Computed values

PtNiPb$_2$O$_6$ (R3) / PBEsol+U (remark: not the ground state) / density of states within about 0.4 eV of the Fermi level: 0.274 states/eV per atom / spin polarisation near the Fermi level: -8.74 % / largest spin moment on one atom: 1.736 μB
Mg$_7$Al (I4/mmm) / OFR2 (remark: doubtful) / density of states within about 0.4 eV of the Fermi level: 0.446 states/eV per atom